compound, space group, case, method, remark, result
monoclinic HfO₂, "P2₁/c, #14", "complex of substitutional yttrium on the hafnium site and substitutional tantalum on the hafnium site, charge -1, spin 1/2, about C1 symmetry, nucleus: O with 3 Hf at 2.11 to 2.28 Å and 1 Ta at 2.21 Å, 2.21 Å from the atom with the most spin", r2SCAN on HSE06 geometries, -, spin-up minus spin-down electron count in the atom's Voronoi cell 0.040 electrons
a-SiO₂ (4.1 OH/nm²), -, "band of the scissor of CH2 bonded to C and N (mixed with the antisymmetric deformation of CH3 bonded to C; antisymmetric deformation of CH3 bonded to N; the lower in wavenumber of 2 such; one mode per cell) at the reacting site before the step O-H* + (O)2Hf(NEtMe)2* → (O)3Hf(NEtMe)* + HNEtMe (earlier: Hf(NEtMe)4 binds at O-H and loses NEtMe as HNEtMe, then the grafted group loses NEtMe as HNEtMe to another O-H), A_cell = 1.5 nm²", rev-vdW-DF2, "such values missed their lab check in r2SCAN+rVV10; one small patch, and a learned potential made the glass", harmonic wavenumber 1422 cm-1